DFT results

DFT-r2SCAN gives an N dangling bond (backed by three Si) near the interface of Si3N4 on Si(111) (5.2 Å into the amorphous Si3N4 from interface 1, total charge +1, reaction: N-H + H on an anion → bare N + H2) (remark: one path at one site in one model; more than one step, with one saddle converged; only H's modes are counted; not checked against measurements) a zero-point energy correction to the forward activation energy, with hydrogen of -0.248 eV, a forward-barrier shift from zero-point motion with deuterium of -0.176 eV, a zero-point contribution to the barrier of the back reaction with hydrogen of -0.041 eV, a ZPVE correction to the reverse reaction barrier with D of -0.029 eV, a zero-point energy of the products minus that of the reactants, with hydrogen of -0.207 eV and a zero-point energy correction to the reaction energy, with deuterium of -0.146 eV. HSE06-D3(BJ)//r2SCAN+rVV10 gives the etch step (*O)3SiF + HBr(g) → (*O)2SiBrF + *OH (HBr breaking the Si-O back bond) on low-cristobalite SiO<sub>2</sub>(101) carrying 4.9 single silanol (≡Si–OH) sites per nm² (supercell cross-section 1.63 nm²) a theoretical electronic band gap of the thin slab prior to the step, with surface states included of 7.75 eV, an energy of the highest occupied state of the initial slab, referenced to vacuum of -9.15 eV, an E<sub>LUMO</sub> (slab, before reaction, vs. vacuum) of -1.40 eV, a theoretical HOMO–LUMO gap of the thin slab at the transition state, including surface states of 6.14 eV and a theoretical thin-slab energy gap with the products still on the surface, taking surface states into account of 7.04 eV. PBE0-D3(BJ)//ωB97X-D3(BJ) gives the gas-phase dissociation TiH(NHMe)3 → TiH(NHMe)2 + NHMe (remark: not checked against measurements) a BDE at 0 K of 3.50 eV. ωB97M-V//ωB97X-D3(BJ) gives gaseous IrH(PF3)2 (name: hydridobis(trifluorophosphine)iridium) a fraction of the relaxed anion's excess-electron orbital outside the occupied free-atom shells of 12 % and a r<sub>rms</sub> (added-electron orbital, anion at its optimized geometry) of 1.9 Å.